Calculated properties

Within r2SCAN on r2SCAN+rVV10 geometries, the reaction Hf-O + CH3OH → Hf-OCH3 + H-O of one molecule with one Hf-O bond in amorphous HfSiO4 (at one 2 Å bond picked for a low transition state, with the attacked Hf bonded to 6 O, and the leaving O to 1 Si and 1 Hf at an angle of 164° to the bond) (remark: barely checked against measurements; a learned potential made the glass; other bonds change too; probably about 0.2 eV too low, to judge by coupled cluster on molecules; the search is unsure in glasses with a metal; includes the molecule's move from another atom, where it may react more easily) is found to have an activation energy relative to the molecule's lowest-energy state next to the bond of 0.36 eV.

CF$_4$ on the Ge(100)-(2×1):H surface, one H on every dimer atom (associative (non-dissociative) adsorption at 0.78 nm⁻²) was studied in rev-vdW-DF2//r2SCAN+rVV10 (remark: not checked against measurements), where its E$_{ads}$ (negative for stable adsorption) equals -0.14 eV.

Within GGA-PBEsol, Fe ad-cluster of 2 atoms on Si(111) with full H termination, one H to each top Si atom (best structure found, including reacted configurations) (remark: the same calculation in r2SCAN+rVV10 missed its lab check; an atom lies within the surface; the lowest form lies wholly beneath the top layer; it reacts with the surface, and a lower structure may well be missing) is found to have a per-atom dissociation energy of the supported cluster into isolated adatoms of 0.09 eV, an energy per atom above the bulk-metal reference of 1.21 eV and an E$_b$/n relative to isolated gas-phase atoms (positive = bound) of 4.44 eV.

The fluorine interstitial in rhombohedral perovskite AlLaO$_3$ (at the energy minimum of the migration path) was studied in r2SCAN meta-GGA (remark: rough, as the host's stress is far from linear; depends on the cell's size; a rival form or path lies close; not checked against measurements), where its lowest eigenvalue of the elastic dipole tensor in charge state +1, with the Fermi level at the VBM (positive for lattice expansion) equals 9.7 eV, its P$_2$ (principal elastic dipole components ordered P$_1$ ≤ P$_2$ ≤ P$_3$, positive = expansive), q = +1, E$_F$ = E$_{VBM}$ equals 15.5 eV and its largest eigenvalue of the defect force-dipole tensor at charge +1, with the Fermi level at the valence band edge (positive when the defect expands the lattice) equals 26.4 eV.

Within optB88-vdW//rev-vdW-DF2, H$_2$* → 2 H* on the Al-terminated (10$\bar{1}$1) surface of Ni$_2$Al$_3$ (remark: the same calculation in rev-vdW-DF2 missed its lab check) is found to have an E$_{TS}$ − E$_{IS}$, with the adsorbed reactant as initial state of 0.26 eV and an E$_{TS}$ relative to the gas-phase reactant of 0.20 eV.

W(NtBu)2(NMe2)2 adsorbed on bare hexagonal La2O3(0001) (coverage 0.62 per nm², intact) was studied in r2SCAN+rVV10, where its surface deformation energy equals 0.48 eV, its distortion energy of the adsorbate, E$_{dist}$,ads equals 1.79 eV, its interaction energy between the deformed adsorbate and the deformed surface equals -4.49 eV and its nonlocal dispersion contribution to the adsorption energy equals -1.11 eV.

the aqueous conversion of [Fe(H3SiO4)2(H2O)4] (octahedral, quintet, ligand bound by 2 O, protonated at O ×6) to [Fe(H3SiO4)2(H2O)3] (trigonal bipyramidal, quintet, ligand bound by 2 O, protonated at O ×6) (balanced by liquid water; ligand, in any protonation state: silicate) was studied in LC-ωPBE-D3(BJ)/SMD//B3LYP-D4 with no outer waters (remark: not checked against measurements), where its change in standard Gibbs free energy at 25 °C equals -11.1 kJ mol⁻¹.

Within LAK on r2SCAN geometries, an In atom (bonded to 6 O; 3.84 Å from the defect) at an O vacancy (charge 0; the missing O was bonded to 2 In and 1 Ga; nearest metals Ga at 1.6 Å, In at 1.9 Å, In at 2.6 Å, Ga at 3.1 Å and In at 3.6 Å) in amorphous indium-gallium oxide (2:1 In:Ga) (remark: such values missed their lab check, which had only other elements; a learned potential made the glass) is found to have an indium-115 quadrupolar coupling C_Q of -235 MHz.

Within r2SCAN+rVV10, a shorted capacitor of wurtzite AlN (0001) between MoSi2(110) electrodes (8 cation planes thick, tetragonal MoSi2 strained to fit the film, abrupt single-domain model, polarized from bottom to top, with one N vacancy in the outermost layer at the top interface, one per 75 Å², neutral cell, planes counted from the interface that the polarization points away from) (remark: not checked against measurements; an electrode reconstructed) is found to have an average cation Bader charge in cation layer 7 of 2.33 e and an average cation Bader charge in cation layer 8 of 2.06 e.

Within r2SCAN+rVV10//rev-vdW-DF2, the reaction CNH2* → CNH* + H* on Si-terminated Mo5Si3(110) (remark: not checked against measurements) is found to have a reaction energy with each species adsorbed separately of 0.38 eV.

an extra Ir atom in amorphous HfAl2O5 (charge 0, mean over cells) was studied in r2SCAN+rVV10 on r2SCAN geometries (remark: not checked against measurements; a learned potential made the glass; a lower path may be missing; the glass settles at the lowest site, which raises the barrier), where its diffusion barrier for 10 Å of travel starting at the global-minimum site equals 2.64 eV.

Within r2SCAN meta-GGA, the 12 O atoms (those within 4 Å of the defect) at an O vacancy holding one H (charge -1; as H on metal; the missing O was bonded to 2 Ga and 1 Zn; nearest metals Ga at 1.9 Å, Zn at 2.1 Å, Ga at 2.6 Å, Zn at 3.0 Å and Zn at 3.1 Å) in amorphous gallium-zinc oxide (1:1 Ga:Zn) (remark: not checked against measurements; a learned potential made the glass; metals trap two of the electrons; without the cell's charged background, about 0.2 eV higher per unit of positive charge) is found to have an average O 1s XPS binding-energy shift (initial-state approximation, referenced to the same atoms without the defect) of -0.16 eV.

In vacancy close to the In$_{0.5}$Ga$_{0.5}$As(110)/Al$_2$O$_3$ interface (7.0 Å into the In0.5Ga0.5As from interface 2, the lower (110) face of In0.5Ga0.5As against Al2O3, at a site bonded to 4 As, Fermi level at the VBM of In0.5Ga0.5As, against tetragonal In) was studied in HSE06 hybrid DFT (remark: one site in one model; a hybrid's energy for a metal is a doubtful reference; not checked against measurements), where its defect formation energy in charge state 0 equals 3.61 eV, its defect formation energy in charge state -1 equals 3.89 eV, its defect formation energy in charge state -2 equals 4.30 eV and its defect formation energy in charge state -3 equals 4.85 eV.

A surface Hf atom (bonded to 4 F and 4 O; 2.3 Å below the adsorbate-free surface's top heavy atom) beside intact adsorbed HF on fluorinated ($\bar{1}$11) surface of monoclinic HfO$_2$ with 18.3 F atoms per nm² (at a coverage of 0.76/nm²) was studied in HSE06 ΔSCF on r2SCAN+rVV10 geometries (remark: its lab check passed, but had no case like this; the surface is metastable, as it has a lower form; its calibration, in a metal, may not carry over; a bond of the surface opens; less sure for a transition metal in a compound), where its Hf 4f7/2 binding energy (referenced to the vacuum level of the adsorbate-free surface, calibrated to one measured line) equals 25.17 eV.

the aqueous cleavage of the Si-O bond of SiF-O at a corner of the prism Si$_6$O$_9$, on the edge between its two triangles, whose other corners bear H (a cluster model of SiO$_2$) by H$_3$PO$_4$ (1 M etchant, 3 more waters treated explicitly, associative channel) was studied in ωB97M-V/SMD//B3LYP-D4 (remark: this method missed its lab check; the vibrations don't confirm a saddle), where its ΔE$_{elec}$ of TS4 (Si–O cleavage) vs. separated reactants equals -2.9 kJ mol⁻¹.

Within r2SCAN+rVV10, (Al, P) co-doped monoclinic Hf$_{0.5}$Zr$_{0.5}$O$_2$ (P21/c) with 3.12% Al and 3.12% P on the cation sites (unstressed, disorder represented by a single Hf$_{15}$Zr$_{15}$AlPO$_{64}$ quasirandom cell) is found to have an effective coordination number around Al of 5.6, a mean interatomic distance from Al to its bonded neighbors of 1.950 angstrom, an effective coordination number around Hf of 6.5, a mean interatomic distance from Hf to its bonded neighbors of 2.117 angstrom, an effective coordination number around Zr of 6.5 and a mean interatomic distance from Zr to its bonded neighbors of 2.131 angstrom.

Chlorine on the sulfur site next to nitrogen on the sulfur site in molybdenite (MoS$_2$) in P6$_3$/mmc, hexagonal (2H polytype, at the measured lattice, charge 0, atom: Cl with 3 Mo at 2.52 Å, 1 N at 2.75 Å and 6 S at 3.18 to 3.19 Å, part of the defect) was studied in r2SCAN meta-GGA, where its ground-state Bader charge of Cl equals -0.49 e.

The V_Mo–F complex in MoSi$_2$ in I4/mmm, tetragonal was studied in r2SCAN meta-GGA (remark: not checked against measurements), where its log10 of the vacancy-to-host-atom ratio at which half of the fluorine is trapped at 100 °C equals -58.5, its log10 of the vacancy-to-host-atom ratio at which half of the fluorine is trapped at 400 °C equals -32.5 and its log10 of the vacancy-to-host-atom ratio at which half of the fluorine is trapped at 800 °C equals -20.5.

a T-phase (P42/nmc) Hf$_{0.5}$Zr$_{0.5}$O$_2$ (101) film with 5 layers of metal ions and vacuum on both sides (indexed using lattice parameters 3.6, 3.6 and 5.2 Å, alternating planes of hafnium and zirconium, uptake of 1 HCl per 45 Å² cell on each face) was studied in r2SCAN+rVV10 (remark: not checked against measurements; the bare film is only metastable; sensitive to the arrangement of H), where its ionisation potential shift relative to the clean slab (measured from the bulk valence band maximum, averaged over the two faces) equals 0.50 eV.

Within r2SCAN meta-GGA, an In atom (bonded to 5 O at 2.05 to 2.28 Å) in amorphous indium-gallium oxide (1:1 In:Ga) (defect-free, melt-quenched sample 8) (remark: such values missed their lab check, which had only other elements; a learned potential made the glass) is found to have an indium-115 quadrupolar coupling C_Q of 317 MHz and a quadrupole asymmetry parameter η of 0.75.

4H-SiC(000$\bar{1}$):H (1 ML H on the top C layer) after substitution of 1.0 H nm⁻² by Br (A = 0.98 nm² per surface cell) was studied in r2SCAN+rVV10 (remark: on the hexagonally stacked one of this polytype's two terraces), where its Q$_{Bader}$ (mean, before modification) of surface C that ends up bonded to 1 added Br equals -2.19 e, its Q$_{Bader}$ (mean, after modification) of surface C bonded to 1 added Br equals -2.05 e, its d$_{bb}$(C–Si), mean over intact back bonds, before modification, surface C bonded to 1 added Br equals 1.873 angstrom and its final mean length of surviving C–Si back bonds at surface C coordinated by 1 added Br equals 1.885 angstrom.

a silicon vacancy close to the Si(001)/HfO$_2$ interface (4.6 Å into the Si from interface 2, the lower (001) face of Si against HfO2, at a site bonded to 4 Si) was studied in HSE06 hybrid DFT (remark: one site in one model; one charge is only metastable; this method missed its lab check), where its E$_t$ − E$_v$ (+2/0), a-HfO$_2$ equals 2.68 eV, its depth of the (+2/0) defect level below the conduction band edge of amorphous HfO$_2$ equals 2.88 eV, its +1/0 CTL with respect to the VBM of Si equals -0.14 eV, its thermodynamic transition level (+1/0), energy below the conduction band minimum of Si equals 1.27 eV, its E$_t$ − E$_v$ (+1/0), a-HfO$_2$ equals 2.68 eV and its depth of the (+1/0) defect level below the conduction band edge of amorphous HfO$_2$ equals 2.88 eV.

Hf$_{0.5}$Zr$_{0.5}$O$_2$:(Ca,W) in the polar Pca2₁ phase, on 3.12% and 3.12% of cation sites respectively (unstressed, disorder represented by a single Hf$_{15}$Zr$_{15}$CaWO$_{64}$ quasirandom cell) was studied in DFT-LDA (remark: not checked against measurements), where its Hill average of the bulk modulus, K$_H$ equals 221 GPa and its VRH shear modulus equals 111 GPa.

Be on Al's site in wurtzite AlN in P63mc (charge 0, spin 1/2, about C3v symmetry, nucleus: Al with 4 N at 1.87 to 1.90 Å, 1.89 Å from the atom with the most spin, mean of 3 alike) was studied in DD-PBE0 on HSE06 geometries (remark: the isotropic part lacks core polarization), where its isotropic hyperfine parameter a for ²⁷Al equals -27.2 MHz and its b(²⁷Al) = (A$_∥$ − A$_{iso}$)/2 equals 1.05 MHz.

Within PBEsol + Landauer transport, B at the Σ9 (114)[1-10] symmetric tilt grain boundary in fcc Ir (interstitial, 3.19 solute atoms per nm²) (remark: the same calculation in r2SCAN missed its lab check on pure metals' clean boundaries; a lower structure may exist; may not be converged) is found to have an additional specific resistance due to the solute of -0.018 fΩ m², a RA of 0.525 fΩ m², a mean electron reflectance of 52.1 % and a conductance per area from the Landauer formula of 0.9907 ×10¹⁵ S/m².

The reaction O-SiH(NMe2)2* + H2O → O-Si(NMe2)2(OH)* + H2 (co-reactant's ligand exchange; following O-H* + SiH(NMe2)3 → O-SiH(NMe2)2* + HNMe2; the grafted Si is bonded to one O of the surface) on hydroxylated α-cristobalite SiO$_2$(101) (single silanols, 4.9 OH/nm²) (lateral cell size 1.63 nm²) was studied in transition-state theory on HSE06-D3(BJ)//r2SCAN+rVV10 with a CCSD(T) cluster correction (remark: r2SCAN+rVV10 missed its lab check on barriers; a higher saddle may lie on the way), where its log10 k for the surface reaction of the adsorbed reactant (k in s⁻¹, 300 °C) equals -4.6 and its log10 k for the surface reaction of the adsorbed reactant (k in s⁻¹, 400 °C) equals -2.2.

oxygen vacancy near the a-La$_2$O$_3$/a-HfO$_2$ interface (distance to interface 1 = 3.5 Å, in a-La$_2$O$_3$, La coordination number 4) was studied in HSE06 hybrid DFT (remark: one site in one model; the glass itself may hold the carrier; a lower electronic state wasn't relaxed; includes a wider rearrangement of the stack; not converged with the cell's size; this method missed its lab check), where its E$_t$ − E$_v$ (0/-2), a-La$_2$O$_3$ equals 4.46 eV, its depth of the (0/-2) defect level below the conduction band edge of amorphous La$_2$O$_3$ equals 0.27 eV, its E$_t$ − E$_v$ (0/-2), a-HfO$_2$ equals 5.16 eV and its depth of the (0/-2) defect level below the conduction band edge of amorphous HfO$_2$ equals 0.40 eV.

Within ωB97X-D3(BJ), the TaBr$_5$ + CH$_3$CH$_2$OH → Ta(CH$_3$CH$_2$O)Br$_4$ + HBr protolysis transition state in the gas phase (singlet PES) is found to have an absolute value of the imaginary frequency of 701 cm⁻¹ and a sum of Hirshfeld atomic charges Σq over the fragment from reactant 1 of -0.06 e.

one bromine atom on free-standing monolayer hexagonal BN with a four-atom pore made by removing one N and its three neighbours (sitting at the deepest site available to it) was studied in r2SCAN+rVV10 (remark: bonds of the sheet break open), where its distance from the centre plane of the sheet equals 0.01 angstrom, its Bader effective charge of Br equals 0.84 e, its atomic magnetic moment of Br, integrated over the PAW sphere equals 0.01 Bohr magnetons, its minimum guest-to-sheet bromine–nitrogen distance r$_{min}$ equals 1.85 angstrom, its maximum atomic displacement in the sheet equals 0.60 angstrom and its total spin magnetic moment equals 1 Bohr magnetons.

Cl on O's site in amorphous Ga-Zn oxide (Ga:Zn = 1:5) (at an O site originally bonded to Ga at 1.80 Å, Ga at 1.82 Å, Zn at 1.96 Å) was studied in r2SCAN meta-GGA (remark: a learned potential made the glass; not checked against measurements; one site in one model; includes a lasting rearrangement of the glass), where its Fermi level, counted upwards from the conduction band minimum, at which the ion takes two electrons and parts into a neutral O vacancy and a distant ion (charge +1) equals 0.71 eV.

an O-vacancy complex with 2 N in place of 2 neighboring O, near the interface between amorphous Al$_2$O$_3$ and the amorphous InGaZnO$_4$ beneath it (0.2 Å into the a-InGaZnO$_4$ from interface 1) was studied in HSE06 hybrid DFT (remark: one site in one model; involves a charge at which two N have bonded as N2 or its anion; the defect moves or rebonds away from this site; includes a wider rearrangement of the stack; an unsure charge correction; its depth differs with its charge; this method missed its lab check), where its E$_t$ − E$_v$ (+6/+5), a-InGaZnO$_4$ equals 1.70 eV, its E$_t$ − E$_v$ (+5/+4), a-InGaZnO$_4$ equals 1.87 eV and its E$_t$ − E$_v$ (+4/+3), a-InGaZnO$_4$ equals 2.24 eV.

Within optB88-vdW//rev-vdW-DF2, the reaction 3 MoH2Cp2(g) + SiCl4(g) + 14 H2(g) → Mo3Si(s) + 15 C2H4(g) + 4 HCl(g) (remark: this method missed its lab check, putting depositions too far uphill) is found to have an electronic reaction energy ΔE$_r$ of 1.46 eV, a ΔG$_{rxn}$ (200 °C, each gas at 1 bar) of 0.07 eV, a ΔG$_{rxn}$ (300 °C, each gas at 1 bar) of -0.63 eV and a ΔG$_{rxn}$ (400 °C, each gas at 1 bar) of -1.26 eV.